Computed values

Calculations on Mo(CO)6 adsorbed on a full inhibitor layer of N,N-dimethylaniline (bound by PhNMe2 → C8H10N* + ½ H2; 2.2 per nm²), less one molecule per cell, on bare (100) face of TiN (1.78 nm² surface unit cell, gas-phase pressure of 10 Pa) with transition-state theory on r2SCAN+rVV10 (remark: not checked against measurements; its electronic state is in doubt; with estimated vibrations) yield a log10 of the equilibrium fractional coverage by the intact molecule, ignoring reactions (250 °C) of 0.0. With transition-state theory on rev-vdW-DF2//r2SCAN+rVV10, we obtain for the reaction [C2H3O2]* + HfCp2Me2 → Me* + [C2H3O2]Hf(C5H5)2Me* (HfCp2Me2 = bis(cyclopentadienyl)dimethylhafnium) at a full inhibitor layer of acetic acid (bound by AcOH → C2H3O2* + ½ H2; 7.6 per nm²), less one molecule per cell, on clean Ru(0001) surface (1.57 nm² surface unit cell, gas-phase pressure of 10 Pa) (remark: not checked against measurements; an unconfirmed saddle; with estimated vibrations) a Arrhenius activation energy of the reaction from the adsorbed state (250 °C) of 1.94 eV, a log10 of the rate constant of the reaction from the adsorbed state in s⁻¹ (250 °C) of -8.1 and a log10 of the reaction probability per collision (250 °C) of -23.0. With r2SCAN+rVV10, we obtain for (1,3-cyclohexadiene)(methylcyclopentadienyl)iridium adsorbed on a full inhibitor layer of (dimethylamino)trimethylsilane (bound by SiMe3(NMe2) + H* → SiC3H9* + C2H7N; 2.8 per nm²), less one molecule per cell, on amorphous SiO₂ with 4.1 OH/nm² (supercell area of 1.45 nm²) (remark: not checked against measurements; one patch of a glass that a learned potential made; the slab has a lower form) a molecular adsorption energy (negative if bound) of -0.71 eV. Calculations on WF6 adsorbed on a full inhibitor layer of acetic acid (bound by AcOH → C2H3O2* + ½ H2; 7.4 per nm²) on clean W(110) surface (supercell area of 1.48 nm²) with transition-state theory on r2SCAN+rVV10 (remark: not checked against measurements; the adsorbed precursor is ionized, so this holds only at about one per cell; with estimated vibrations) yield a Arrhenius activation energy of molecular desorption (400 °C) of 0.85 eV, a log10 of the prefactor of molecular desorption in s⁻¹ (400 °C) of 15.5, a log10 of the rate constant of molecular desorption in s⁻¹ (250 °C) of 7.3, a log10 of the rate constant of molecular desorption in s⁻¹ (400 °C) of 9.1 and a log10 of the rate constant of molecular desorption in s⁻¹ (550 °C) of 10.3. Calculations on tricarbonyl(trimethylenemethane)ruthenium adsorbed on a full inhibitor layer of pyridine (bound by pyridine → C5H4N* + ½ H2; 4.2 per nm²), less one molecule per cell, on bare Pt(111) (1.67 nm² cell) with optB88-vdW//r2SCAN+rVV10 (remark: not checked against measurements; it binds more strongly between the inhibitors) yield a molecular adsorption energy (negative if bound) of -0.72 eV. Calculations on the reaction C8H20NSi* + H2 → SiMe2(nBu)(NMe2) + H* at a full inhibitor layer of butyl(dimethylamino)dimethylsilane (bound by SiMe2(nBu)(NMe2) → SiC8H20N* + ½ H2; 2.0 per nm²) on clean Mo(110) surface (supercell area of 1.54 nm²) with rev-vdW-DF2//r2SCAN+rVV10 (remark: r2SCAN+rVV10 missed its lab check on layers' densities and losses) yield a reaction energy (from the separated reactants to the adsorbed products) of -0.47 eV, a reaction energy (from the separated reactants to the separated products) of 0.52 eV and a desorption energy of the gaseous product of 0.98 eV. With transition-state theory on ωB97M-V//r2SCAN+rVV10, we obtain for the reaction Hf(NMe2)4 → HfC8H24N4(H)* (in which the surface's O-H bond parts, with what it took from the surface in brackets; Hf(NMe2)4 = tetrakis(dimethylamido)hafnium) at a full inhibitor layer of imidazole (bound by imidazole + OH* → C3H3N2* + H2O; 3.3 per nm²), less one molecule per cell, on amorphous HfO₂ with 6.7 OH/nm² (1.19 nm² surface unit cell, gas-phase pressure of 10 Pa) (remark: not checked against measurements; from a constrained structure, not a true saddle; one patch of a glass that a learned potential made; the product can fall back, so it assumes a further step that takes 1 s; with estimated vibrations) a log10 of the net rate per site in s⁻¹, ignoring competing reactions (150 °C) of 3.0, a log10 of the net rate per site in s⁻¹, ignoring competing reactions (250 °C) of -1.0 and a log10 of the net rate per site in s⁻¹, ignoring competing reactions (350 °C) of -4.1. Calculations on the reaction [C2H2N3]* + Ru(tmm)(CO)3 → [C2H2N3]Ru(tmm)(CO)2* + CO (Ru(tmm)(CO)3 = tricarbonyl(trimethylenemethane)ruthenium) at a full inhibitor layer of 1,2,4-triazole (bound by triazole → C2H2N3* + ½ H2; 5.4 per nm²) on clean Cu(111) surface (supercell area of 1.48 nm²) with optB88-vdW//r2SCAN+rVV10 (remark: not checked against measurements; an unconfirmed saddle) yield a transition-state energy (relative to the separated reactants) of 0.58 eV and an activation barrier (from the adsorbed state) of 1.15 eV. With transition-state theory on r2SCAN+rVV10, we obtain for the reaction O-[C3H9Si]* + WOCl4 → O-WCl4(O[C3H9Si])* at a full inhibitor layer of (dimethylamino)trimethylsilane (bound by SiMe3(NMe2) + H* → SiC3H9* + C2H7N; 2.7 per nm²) on amorphous Al₂O₃ with 7.2 OH/nm² (1.11 nm² surface unit cell, gas-phase pressure of 10 Pa) (remark: not checked against measurements; one patch of a glass that a learned potential made; the slab has a lower form; with estimated vibrations) a log10 of the prefactor of the reaction from the adsorbed state in s⁻¹ (400 °C) of 11.6 and a log10 of the rate constant of the reaction from the adsorbed state in s⁻¹ (400 °C) of 0.5. With r2SCAN+rVV10, we obtain for the reaction O-[C4H12NSi]* + MoCl5 → O-MoCl4* + [C4H12NSi]Cl at a full inhibitor layer of bis(dimethylamino)dimethylsilane (bound by SiMe2(NMe2)2 + H* → SiC4H12N* + C2H7N; 2.0 per nm²) on amorphous MoO3 with 4.1 OH per nm² (a model of molybdenum's native oxide) (1.46 nm² cell) (remark: one patch of a glass that a learned potential made) a Bader charge of the reacting O atom at the transition state of -1.20 e, a Bader charge of the reacting Si atom at the transition state of 2.99 e, a Bader charge of the reacting Mo atom at the transition state of 2.21 e and a Bader charge of the reacting Cl atom at the transition state of -0.68 e. With transition-state theory on optB88-vdW//r2SCAN+rVV10, we obtain for the reaction Ru(tmm)(CO)3 → Ru(tmm)(CO)2* + CO (Ru(tmm)(CO)3 = tricarbonyl(trimethylenemethane)ruthenium) at a full inhibitor layer of (dimethylamino)trimethylsilane (bound by SiMe3(NMe2) + H* → SiC3H9* + C2H7N; 3.3 per nm²), less one molecule per cell, on Si₀.₅Ge₀.₅(100) with OH on each dimer's Si and H on its Ge, on alternate sides of the row (1.22 nm² surface unit cell, gas-phase pressure of 10 Pa) (remark: not checked against measurements; a spectator ligand has slipped on or left its metal; from a constrained structure, not a true saddle; one random arrangement of the alloy; the constraint may raise the top; the true top may be higher; with estimated vibrations) a Arrhenius activation energy of the reaction from the adsorbed state (250 °C) of 1.92 eV, a log10 of the rate constant of the reaction from the adsorbed state in s⁻¹ (250 °C) of -6.4 and a log10 of the reaction probability per collision (250 °C) of -17.9. Calculations on the reaction Ru(dmbd)(CO)3 → Ru(dmbd)(CO)2* + CO (Ru(dmbd)(CO)3 = tricarbonyl(2,3-dimethylbutadiene)ruthenium) on β-Si₃N₄(0001) surface terminated with 6.0 Si-H and 6.0 NH groups per nm² (1.50 nm² surface unit cell, gas-phase pressure of 10 Pa) with transition-state theory on rev-vdW-DF2//r2SCAN+rVV10 (remark: this method missed its lab check on sticking probabilities) yield a log10 of the net rate per site in s⁻¹, ignoring competing reactions (150 °C) of -21.7, a log10 of the net rate per site in s⁻¹, ignoring competing reactions (250 °C) of -17.6, a log10 of the net rate per site in s⁻¹, ignoring competing reactions (350 °C) of -14.7 and a log10 of the net rate per site in s⁻¹, ignoring competing reactions (450 °C) of -12.6.